DFT results

Within SevenNet-0 (machine-learned potential), TiIrO4 (titanium iridium oxide) [I-4m2, #119] is found to have a volume of 12 Å³ per atom. Co2NiSi6 [Immm] was studied in MACE-MPA-0 (machine-learned potential), where its volume equals 13 Å³ per atom.